Computed values

EtOH adsorbed on β-Si3N4(0001) with 6.0 F and 6.0 NH per nm², coverage 0.67 per nm², intact | RPA+rSE@PBEsol//r2SCAN+rVV10 (remark: not checked against measurements) | adsorption energy E_ads (negative = exothermic) -0.55 eV
Cl atom adsorbed on the clean Au(111) surface, coverage 0.86 per nm² | vdW-DF2 (remark: the same calculation in r2SCAN+rVV10 missed its lab check; the real surface's reconstruction is left out) | adsorption energy E_ads (negative = exothermic) -2.38 eV | adsorption energy using one-half the total energy of free Cl2 as the zero -1.24 eV